DFT results

According to r²SCAN with HSE06 band edges, substitutional F on the O site in AlGaO3 (R32) (site 9d at 0.32 0 0, in the growth that favours it most) (remark: further charges may be stable) has a formation energy for EF in the middle of the band gap of 0.05 eV.